Computed values

initially bare Cu(111), then modified (added N: 1.5 per nm²), recoil ejection of N from the surface, kick along the outward normal to the N atom, which has 3 N-Cu bonds to the surface and is outermost, 0.66 nm² cell at 0 K, one trajectory after a recoil of 3.786 eV | r²SCAN molecular dynamics | N kinetic energy perpendicular to the surface at 7.93 fs: 2.48 eV | N kinetic energy perpendicular to the surface at 18.96 fs: 1.08 eV | N kinetic energy perpendicular to the surface at 34.93 fs: 0.51 eV | N kinetic energy perpendicular to the surface at 54.58 fs: 0.30 eV | N kinetic energy perpendicular to the surface at 82.65 fs: 0.20 eV
bare tetragonal W2N(001), of the β-Mo2N type, recoil ejection of N from the surface, outermost surface N, 5-fold coordinated to W, one run after a 8.519 eV kick straight out along the normal, lateral cell area 1.46 nm², 0 K | r²SCAN molecular dynamics | N kinetic energy perpendicular to the surface at 5.07 fs: 7.56 eV | N kinetic energy perpendicular to the surface at 10.66 fs: 5.59 eV | N kinetic energy perpendicular to the surface at 16.23 fs: 3.55 eV | N kinetic energy perpendicular to the surface at 25.42 fs: 1.56 eV | N kinetic energy perpendicular to the surface at 39.46 fs: 0.67 eV | N kinetic energy perpendicular to the surface at 59.11 fs: 0.41 eV